DFT results

formula; system; theory; remark; shortest interfacial O-Ta bond, adsorbate O to substrate Ta [Å]; largest change in oxygen-hydrogen bond length on adsorption [Å]
OH on a distorted clean cubic TaN(100) surface; non-dissociative adsorption, θ = 0.65 nm⁻²; r²SCAN+rVV10; "the thin slab distorts; the surface is metastable, as it has a lower form"; 1.94; -0.012